r²SCAN gives Y₅GeS₅ (C2/m) an elastic tensor component C44 of 35.4 GPa, an elastic tensor component C55 of 58.3 GPa, an elastic tensor component C66 of 37.5 GPa, an elastic tensor component C15 of -14.2 GPa, an elastic tensor component C25 of 1.2 GPa and an elastic tensor component C35 of 17.3 GPa.
r²SCAN gives La₆Zn₅In (Cmmm) an imaginary part of the interband dielectric function at 0.5 eV of 40, an imaginary part of the interband dielectric function at 0.75 eV of 26, an imaginary part of the interband dielectric function at 1 eV of 33, an imaginary part of the interband dielectric function at 1.25 eV of 37, an imaginary part of the interband dielectric function at 1.5 eV of 29 and an imaginary part of the interband dielectric function at 2 eV of 21.
r2SCAN + SOC predicts that K2AgIn3F12 (R-3m) has a valence-band spin splitting of 0.00 meV, a spin-splitting parameter α of the valence band of 0.00 eV Å, a spin-orbit-induced spin splitting in the conduction band of 0.00 meV and a spin-splitting strength α in the conduction band of 0.00 eV Å.
r²SCAN predicts that CaLaPt₂Zn₄ (Amm2) has a K0 of 66 GPa.
r²SCAN predicts that Y₃Mg₃PtZn₂ (P6̄2m) has a density of states at the Fermi level of 1.06 per eV per atom.
r2SCAN+U+rVV10 gives YInVCl₆ (P3̄1c) a volume of 29.0 Å³ per atom.
r²SCAN predicts that Au₃SbS₃ (R3c) has a ΔHf of -0.18 eV per atom.
r2SCAN+rVV10 gives Ba₂Cd₂Sb₃ (C2/m) a ⟨V_Bader⟩(Ba) of 29.0 Å3, a ⟨V_Bader⟩(Cd) of 25.0 Å3 and a ⟨V_Bader⟩(Sb) of 42.8 Å3.
r2SCAN+rVV10 shifted to the HSE06 gap gives RbMgScCl6 (P-31c) a long-wavelength refractive index of 1.65, a high-frequency relative permittivity of 2.73, a refractive index at 589 nm of 1.68, a long-wavelength Δn of 0.010, a birefringence (λ = 589 nm) of 0.011 and an Abbe number of 38.
r²SCAN gives CoIr5Ga6 (Cmmm) an on-site magnetic moment m_Co of 1.30 μ_B.
r²SCAN gives YbCo3 (R-3m) a theoretical band gap including spin-orbit coupling of 0.00 eV.
r²SCAN predicts that Cs₃AgSi₄ (Pmmn) has a CBM effective mass of 0.65 m_0.
r²SCAN gives FeCo₅In₄ (P4/mmm) a C_abs/V of a small sphere in water (400–700 nm) of 15 μm²/μm³ and a C_abs/V of a small sphere in water (700–1350 nm) of 5.9 μm²/μm³.
r²SCAN predicts that Zr₂PdGa₈ (P4/mmm) has a perceptual lightness L* of 80, an a* value of 1, a colour coordinate b* of 0.00 and a CIE 1976 a,b chroma of 1.
r²SCAN predicts that Mg₂CuGe₂ (C2/m) has an average Bader charge of Mg of 1.61 e, an average Bader charge of Cu of -0.53 e and an average Bader charge of Ge of -1.34 e.
r2SCAN+rVV10 gives La₂YScTe₄ (P2/m) a ⟨V_Bader⟩(La) of 24.9 Å3, a ⟨V_Bader⟩(Y) of 16.9 Å3, a ⟨V_Bader⟩(Sc) of 13.1 Å3 and a ⟨V_Bader⟩(Te) of 40.6 Å3.